Simulation summary

With LAK on r2SCAN geometries, we obtain for an O atom (bonded to 2 Ga and 1 Zn at 1.81 to 2.00 Å) in underdense amorphous InGaZnO4 of density 5.24 g/cm³ (defect-free, melt-quenched sample 8) (remark: such values missed their lab check; a learned potential made the glass) a nuclear quadrupole coupling constant C_Q of ¹⁷O of 4.83 MHz.